DFT results

Task: estimate the r2SCAN result for Sr2RhTaO6 (I4/m).
Answer: volume 12.5 Å³ per atom